A neutral Nb interstitial in Mg2Nb2O7 (P-1) (44-atom cell) was studied in r2SCAN+D3(BJ)-ATM, where its net magnetic moment of the simulation cell (spin only) equals 1 μB and its highest spin magnetic moment among all atomic sites equals 0.472 μB.

A neutral In vacancy in FrInO2 (I-42d) (32-atom cell) was studied in r2SCAN+D3(BJ), where its calculated largest E<sub>g</sub> near the Fermi energy equals 1.240 eV and its calculated energy gap between occupied and unoccupied states equals 0.000 eV.